Calculations on Ta3CN (P3m1) with r2SCAN yield a mean atomic volume of 12.7 Å³/atom.

Calculations on Sr2Pb (Pnma) with r2SCAN yield a shear elastic modulus of 15 GPa and a Young's modulus of 38 GPa.

Calculations on Ni3Sb2O8 (Cm) with r2SCAN+U yield a mean atomic volume of 12.6 Å³/atom.

With r2SCAN, we obtain for YMnB2 (Pnma) a magnetic moment of 0.00 Bohr magnetons per atom.